First-principles data

LaSc3N4 (Cmmm) was studied in GGA-PBEsol, where its computed band gap E$_g$ equals 0.00 eV. Within GW (G0W0 from PBE), PbClI (F-43m) is found to have a computed band gap E$_g$ of 3.19 eV. Within r²SCAN, ZrTi$_2$Hf$_2$N$_5$ (R3m) is found to have a computed band gap E$_g$ of 0.00 eV. Ga$_6$TeSe$_2$S$_3$ (Cm) was studied in HSE06@PBE, where its computed band gap E$_g$ equals 1.68 eV.